According to r²SCAN, AlZr6Sn in P-6m2 (lattice fixed to that of MgZr6Sn) has an intrinsic resistivity at 300 K of 78 μΩ cm.

At the r²SCAN level, CoNi2AgAl4 in P4/mmm shows an intrinsic resistivity at 300 K of 12 μΩ cm.

According to r²SCAN, V4InSiC2 in P-6m2 (lattice fixed to that of V4InGaC2) has an intrinsic resistivity at 300 K of 37 μΩ cm.

According to GGA-PBEsol, Nb2MoRu4Ir in P4/mmm has an intrinsic resistivity at 300 K of 23 μΩ cm.

Measurements on unstrained NiSi (Pnma) find a resistivity of 14 μΩ cm. At the r²SCAN level, MnP-type NiSi in Pnma (under uniaxial strain of +2.25% in the [010] direction, other dimensions fixed) shows an intrinsic resistivity at 300 K of 9 μΩ cm.

According to r²SCAN, VTaCN in P-6m2 has an intrinsic resistivity at 300 K of 23 μΩ cm.

According to r²SCAN, RhNiZn2 in P4/mmm has an intrinsic resistivity at 300 K of 4 μΩ cm.

At the GGA-PBEsol level, SrCaCd2 in Fm-3m (on the lattice of SrCaAg2) shows an intrinsic resistivity at 300 K of 17 μΩ cm.

At the r²SCAN level, Ba2Zn3Si in P-6m2 shows an intrinsic resistivity at 300 K of 40 μΩ cm.

At the r²SCAN level, La2Ag3Cu in Cm shows an intrinsic resistivity at 300 K of 48 μΩ cm.

At the GGA-PBEsol level, Hf2NbPt in Fm-3m shows an intrinsic resistivity at 300 K of 27 μΩ cm.

At the GGA-PBEsol level, RuPt in P-3m1 shows an intrinsic resistivity at 300 K of 15 μΩ cm.

According to GGA-PBEsol, TaTiN2 in P321 has an intrinsic resistivity at 300 K of 39 μΩ cm.

At the GGA-PBEsol level, Cr3Si-type Nb3Rh shows an intrinsic resistivity at 300 K of 50 μΩ cm.

At the r²SCAN level, Mo4Pt in R-3m shows an intrinsic resistivity at 300 K of 27 μΩ cm.

According to r²SCAN, Pt3Pd5 in R-3m (lattice fixed to that of Pt3Ag5) has an intrinsic resistivity at 300 K of 20 μΩ cm.